At the r2SCAN with HSE06 band edges level, AuPb2 on 6H-SiC(000-1) (remark: this method failed its lab check) shows an Ec − EF at the interface of 1.71 eV and an EF − Ev at the interface of 1.19 eV.